DFT results

Task: estimate the DFT (r2SCAN) result for N on O's site with added H near the interface of amorphous HfO2 on amorphous InGaZn4O7 (2.7 Å into the amorphous InGaZn4O7 from interface 1) (remark: one site in one model; includes a wider rearrangement of the stack; an unsure charge correction; its depth differs with its charge; the passivant doesn't stay bonded at the defect; not checked against measurements).
Answer: Eb(H) referenced to H interstitial 5.8 Å inside a-InGaZn4O7, bound > 0, EF = EV of a-InGaZn4O7 0.19 eV and H binding energy relative to interstitial H 5.8 Å into a-InGaZn4O7, positive if bound, EF at midgap of a-InGaZn4O7 0.46 eV